{"formula": "WSiC2", "sg": "R3m", "case": "neutral missing C atom (V(C)) (3-fold site), supercell of 28 atoms", "xc": "DFT (PBE)", "average DOS within approximately ±0.4 eV of the Fermi level [states/eV per atom]": 0.327}
{"formula": "PdBiSb(001)", "sg": "P-1", "case": "19.0 Å thick", "xc": "DFT (PBE)", "theoretical VBM–CBM gap [eV]": 0.00}
{"formula": "Ga3SeS2", "sg": "C2/m", "case": "freestanding sheet, 2 layers thick", "xc": "PBEsol+D3", "electron affinity χ [eV]": 4.02}
{"formula": "HfNb3C4", "sg": "R-3m", "case": "Ti dopant on a Hf site (Ti(Hf)), 1-in-4 replacement", "xc": "MACE-MPA-0 (machine-learned potential)", "substitution energy E_sub [eV]": 0.34}
{"formula": "In2AsSb", "sg": "R3m", "case": "neutral In vacancy (next to 3 As and 1 Sb), 32-atom cell, from the pure elements", "xc": "PET-OMat-S (machine-learned potential)", "defect formation enthalpy ΔHf [eV]": 2.65}
{"formula": "cinnabar-type HgSe", "sg": "P3121", "case": "(10-10) surface, 6.1 Å film", "measured": "HgSe (F-43m): ionisation energy 5.8 eV (photoelectric threshold)", "xc": "DFT (PBE)", "ionisation energy [eV]": 5.25}
{"formula": "epsilon-dititanium nitride", "case": "neutral missing N atom (V(N)), supercell of 24 atoms", "xc": "revPBE", "average DOS within approximately ±0.4 eV of the Fermi level [states/eV per atom]": 0.635}
{"formula": "In3Ga2AlP6", "sg": "C2", "case": "(100) surface, 18.0 Å film", "xc": "DFT (PBEsol)", "mean distance to the closest neighbouring atom [Å]": 2.402, "slab thickness d between the centres of the outermost atoms [Å]": 16.62, "shortest interatomic distance [Å]": 2.324}
{"formula": "L21 MnAu2Al(110)", "case": "6.7 Å thick", "xc": "MACE-MPA-0 (machine-learned potential)", "surface energy [J/m2]": 0.85}
{"formula": "Al5P4As(11-20)", "sg": "R3m", "case": "7.9 Å thick", "xc": "DFT-LDA", "ionisation energy [eV]": 5.96}
{"formula": "barium tin oxide", "sg": "I4/mcm", "measured": "BaSnO3 (Pm-3m): electron mass 0.4 m_e (film, 298 K, from thermopower versus carrier density, La-doped, thermopower modulation)", "xc": "DFT (PBE)", "effective mass of electrons [mₑ]": 0.13}
{"formula": "Cu2ZrP2(0001)", "sg": "P-3m1", "case": "12.2 Å thick", "xc": "DFT (PBEsol)", "mean distance to the closest neighbouring atom [Å]": 2.318, "slab thickness d between the centres of the outermost atoms [Å]": 9.787, "shortest interatomic distance [Å]": 2.191}